Simulation summary

According to r2SCAN meta-GGA, ordered Ba0.5Ca0.5Mg0.5Zn0.5 (space group F-43m, cubic) has a bare plasma frequency ωpl of 3.31 eV, an rms electron group velocity at EF of 4.08 ×10⁵ m/s and a λ × ρ0 of 20.3 ×10⁻¹⁶ Ω m². At the r2SCAN meta-GGA level, La7Co4InGe12 (space group P4/m) shows a closest Co–Ge contact distance of 2.41 Å, a closest La–Ge contact distance of 3.07 Å and a closest In–Ge contact distance of 3.13 Å.